First-principles data

Ge4 Pt3 Ti1 Y2 in P-4m2, no. 115 by r2SCAN -> principal EFG component V_zz at the Y site 3.51 ×10²¹ V/m², Y-site field-gradient asymmetry parameter 0.57, principal EFG component V_zz at the Ti site 0.03 ×10²¹ V/m²
La2 Rh3 Sn4 Zn1 in P-4m2, no. 115 by r2SCAN -> principal EFG component V_zz at the La site 5.67 ×10²¹ V/m², La-site field-gradient asymmetry parameter 0.72, magnitude of the La quadrupole coupling constant 28.2 MHz, maximum lanthanum nuclear quadrupole resonance (NQR) frequency 5.71 MHz, principal EFG component V_zz at the Zn site -1.53 ×10²¹ V/m², Zn-site field-gradient asymmetry parameter 0.00